Calculated properties

Compound; Symmetry; Method; Result
Ga6Pt3Ca; P21/m, monoclinic; DFT-r2SCAN; Fermi-level DOS including spin-orbit effects 0.37 per eV per atom
AuZr2N; Cmcm, orthorhombic; DFT-r2SCAN; Fermi-level DOS including spin-orbit effects 0.25 per eV per atom
Ga4ZnAu3Ba2; P-4m2, tetragonal; DFT-r2SCAN; Fermi-level DOS including spin-orbit effects 0.53 per eV per atom
Pt5Au3; Cmmm; DFT-r2SCAN; Fermi-level DOS including spin-orbit effects 0.86 per eV per atom
AlIr3Sc2; Cmmm, orthorhombic; DFT-r2SCAN; "Fermi-level DOS including spin-orbit effects 0.07 per eV per atom; cohesive energy Ec including the spin-orbit interaction 6.18 eV atom⁻¹"
NiHfSi3; Cmmm, orthorhombic; DFT-r2SCAN; "Fermi-level DOS including spin-orbit effects 0.18 per eV per atom; cohesive energy Ec including the spin-orbit interaction 5.44 eV atom⁻¹"
YPTe; Pnma, orthorhombic; DFT-r2SCAN; Fermi-level DOS including spin-orbit effects 0.03 per eV per atom
IrCa5; Pnma, orthorhombic; DFT-r2SCAN; "Fermi-level DOS including spin-orbit effects 0.64 per eV per atom; cohesive energy Ec including the spin-orbit interaction 3.02 eV atom⁻¹"
Pt3RhNb4; C2/m, monoclinic; DFT-r2SCAN; "Fermi-level DOS including spin-orbit effects 0.57 per eV per atom; cohesive energy Ec including the spin-orbit interaction 6.42 eV atom⁻¹"
SnAlRu2; P4/mmm, tetragonal; DFT-r2SCAN; Fermi-level DOS including spin-orbit effects 0.37 per eV per atom
ZrU2K2Se6; C2/m, monoclinic; r2SCAN+rVV10; Fermi-level DOS including spin-orbit effects 0.13 per eV per atom
Ti10GaSb6; P-31m; DFT-r2SCAN; Fermi-level DOS including spin-orbit effects 0.66 per eV per atom
BiAuBa; P63/mmc, hexagonal; r2SCAN+rVV10; Fermi-level DOS including spin-orbit effects 0.04 per eV per atom
SnAg3Sr2; Pmc21, orthorhombic; DFT-r2SCAN; Fermi-level DOS including spin-orbit effects 0.61 per eV per atom
La4RuAu3; P4/mmm; DFT-r2SCAN; Fermi-level DOS including spin-orbit effects 0.71 per eV per atom
HgYbK2F6; C2, monoclinic; DFT-r2SCAN; Fermi-level DOS including spin-orbit effects 0.27 per eV per atom
Sn3GaIr4La2; P-4m2, tetragonal; DFT-r2SCAN; Fermi-level DOS including spin-orbit effects 0.55 per eV per atom
Ir2TaScCa; I-4m2, tetragonal; DFT-r2SCAN; "Fermi-level DOS including spin-orbit effects 0.67 per eV per atom; cohesive energy Ec including the spin-orbit interaction 5.97 eV atom⁻¹"
Au3Pd6Fe; P21/m, monoclinic; DFT-r2SCAN; Fermi-level DOS including spin-orbit effects 0.56 per eV per atom
Zn5La6Sb; Cmmm, orthorhombic; DFT-r2SCAN; Fermi-level DOS including spin-orbit effects 0.84 per eV per atom
AuAgLa6; I4/mmm, tetragonal; DFT-r2SCAN; Fermi-level DOS including spin-orbit effects 0.92 per eV per atom
Bi3Mg4; I-43d, cubic; r2SCAN+rVV10; Fermi-level DOS including spin-orbit effects 0.43 per eV per atom
PdAu2Zn4; Cmmm; DFT-r2SCAN; Fermi-level DOS including spin-orbit effects 0.31 per eV per atom
Ir9La2Sr; R-3m, rhombohedral; DFT-r2SCAN; Fermi-level DOS including spin-orbit effects 0.85 per eV per atom
La3AuIn3Ge2; P-62m; DFT-r2SCAN; Fermi-level DOS including spin-orbit effects 0.57 per eV per atom
La6As2PTe3; C2/m; r2SCAN+rVV10; Fermi-level DOS including spin-orbit effects 0.43 per eV per atom
SnY3S2; Immm, orthorhombic; DFT-r2SCAN; Fermi-level DOS including spin-orbit effects 0.31 per eV per atom
Ca3IrCu; Pmmn; DFT-r2SCAN; "Fermi-level DOS including spin-orbit effects 0.31 per eV per atom; cohesive energy Ec including the spin-orbit interaction 3.53 eV atom⁻¹"
La2Pd4Sn3Ge; P-4m2; DFT-r2SCAN; Fermi-level DOS including spin-orbit effects 0.55 per eV per atom
HfNi9Al2; P4/mmm; DFT-r2SCAN; "Fermi-level DOS including spin-orbit effects 0.58 per eV per atom; cohesive energy Ec including the spin-orbit interaction 4.97 eV atom⁻¹"
Al2PtPd2IrTi2; P-4m2, tetragonal; DFT-r2SCAN; Fermi-level DOS including spin-orbit effects 0.71 per eV per atom
Hg2AgTl2Br8; C2/m, monoclinic; r2SCAN+rVV10; Fermi-level DOS including spin-orbit effects 0.14 per eV per atom